HfO₂(-111) (monoclinic, hydroxylated, terminal OH 2.3/nm², bridging OH 2.3/nm²), band of the bend of OH bonded to two Hf (the lower in wavenumber of 2 such; one mode per cell) at the reacting site before the step O-H* + Ru(EtCp)(dmpd) → O-Ru(EtCp)* + Hdmpd (dmpd = 2,4-dimethylpentadienyl), 1.3 nm² per periodic cell
functional: DFT (PBEsol)
remark: such values missed their lab check in r2SCAN+rVV10
ν̃_harm: 1022 cm-1

SiO₂ (amorphous, OH surface density 4.1/nm²), etch step (*O)SiF3 + Cl2(g) → *OCl + SiClF3(g) (Cl2 breaking the last Si-O back bond; once the site has reacted with 1 HF), reaction site: Si, initial bonds to F: 1.56, 1.57 and 1.58 Å, to O: 1.59 Å, bond broken: 1.59 Å, cell area: 1.45 nm²
functional: transition-state theory on rev-vdW-DF2//r²SCAN+rVV10
remark: r2SCAN+rVV10 missed its lab check on barriers; a lower path may exist; one patch of a glass that a learned potential made; one site of one small amorphous model; the surface is metastable, as it has a lower form
base-10 logarithm of the reaction rate in s⁻¹ per unoccupied site, starting from the gaseous reactant at 1 Torr and 25 °C: -45.6
base-10 logarithm of the reaction rate in s⁻¹ per unoccupied site, starting from the gaseous reactant at 1 Torr and 250 °C: -25.2
base-10 logarithm of the reaction rate in s⁻¹ per unoccupied site, starting from the gaseous reactant at 1 Torr and 600 °C: -14.3
decadic logarithm of the barrier-crossing rate constant in s⁻¹ from the adsorbed state at 25 °C: -41.4
decadic logarithm of the barrier-crossing rate constant in s⁻¹ from the adsorbed state at 250 °C: -18.6
decadic logarithm of the barrier-crossing rate constant in s⁻¹ from the adsorbed state at 600 °C: -6.5